DFT results

Within DFT (r2SCAN), the 193Ir Mössbauer spectrum of LiSc2Ir (Fm-3m) is found to have an Ir isomer shift δ (vs. Ir metal) of 2.18 mm/s and a QS(Ir) of 0.00 mm/s.
CaAg2IrF8 (#10) was studied in DFT (r2SCAN), where its total magnetic moment per atom equals 0.1 μB/atom.
Within r²SCAN+U, BaDy2CoO5 (#71) is found to have a G of 71.6 GPa, a Young's modulus of 185 GPa, a ν of 0.29, a crystallographic density D_x of 8.05 g/cc, a bulk modulus under hydrostatic loading of 145 GPa and a universal anisotropy index A^U of 0.76.
Within DFT (r2SCAN), Sr2CuSn3 (#69) is found to have a stiffness matrix element C11 of 109 GPa, a stiffness matrix element C12 of 14.2 GPa, a stiffness matrix element C13 of 42.8 GPa, a stiffness matrix element C22 of 64.1 GPa, a stiffness matrix element C23 of 12.4 GPa and a stiffness matrix element C33 of 116 GPa.
Within r²SCAN+rVV10, La4GeAsSe2 (#10) is found to have a closest La–Ge contact distance of 3.03 Å, a closest La–As contact distance of 3.05 Å and a closest La–Se contact distance of 3.11 Å.
Ni5Al3Ge2 (#63) was studied in DFT (r2SCAN), where its closest Ni–Al contact distance equals 2.38 Å and its closest Ni–Ge contact distance equals 2.41 Å.
Ga-1212 (Sr2YCu2GaO7) was studied in r²SCAN shifted to the HSE06 gap, where its refractive index n_a at 589 nm equals 1.93, its n (E ∥ b, λ = 589 nm) equals 2.37 and its refractive index along the c axis at 589 nm equals 2.35.
Within DFT (r2SCAN), Cs2CdU3O12 (#166) is found to have a closest U–O contact distance of 1.91 Å, a closest Cd–O contact distance of 2.27 Å and a closest Cs–O contact distance of 3.39 Å.
Ag2PdBr8 (C2/m) was studied in r²SCAN+rVV10, where its average electron effective mass equals 1.70 m0.
Within DFT (r2SCAN), RbAu(N3)4 (#15) is found to have an atomic volume of 16 Å³ per atom.
Rb3ScNp2Te6 (C2/m) was studied in r²SCAN+rVV10, where its b-axis electron effective mass equals 0.39 m0, its electron eff. mass (9° off the (100) normal) equals 0.56 m0 and its m_e* at 9° from c equals 0.96 m0.
Within DFT (r2SCAN), Sr8In2Sn (#71) is found to have a site-projected magnetic moment of In of -0.04 μ_B.
C6H18Si2Te (#15) was studied in r²SCAN+rVV10, where its ⟨V_Bader⟩(Si) equals 6.3 Å3, its ⟨V_Bader⟩(C) equals 14.6 Å3, its ⟨V_Bader⟩(H) equals 7.5 Å3 and its ⟨V_Bader⟩(Te) equals 51.5 Å3.
Ag3P2O7 (#74) was studied in r²SCAN shifted to the HSE06 gap, where its refractive index n_a at 589 nm equals 1.42, its n (E ∥ b, λ = 589 nm) equals 1.52 and its refractive index along the c axis at 589 nm equals 0.62.
ZrSnO4 (I41/a) was studied in DFT (r2SCAN), where its ⟨V_Bader⟩(Zr) equals 9.8 Å3, its ⟨V_Bader⟩(Sn) equals 10.4 Å3 and its ⟨V_Bader⟩(O) equals 12.1 Å3.
Within r²SCAN+rVV10, C8H10Br3NO8Pb (#2) is found to have an electric field gradient (EFG) V_zz at nitrogen nuclei of -8.70 ×10²¹ V/m², a quadrupole asymmetry parameter for nitrogen of 0.30, a N quadrupolar coupling constant C_Q (absolute value) of 4.30 MHz, a highest nuclear quadrupole resonance frequency of nitrogen of 3.54 MHz, an electric field gradient (EFG) V_zz at lead nuclei of -22.2 ×10²¹ V/m² and a quadrupole asymmetry parameter for lead of 0.33.